compound	symmetry	system	functional	remark	energy relative to the unstrained cell [meV/atom]	mean in-plane stress, positive in tension [GPa]
Ni$_{4}$Co$_{2}$AuIn$_{3}$	Pm, #6	+1.5% (001) biaxial strain	hybrid DFT (HSE06)	doubtful	3.014	1.945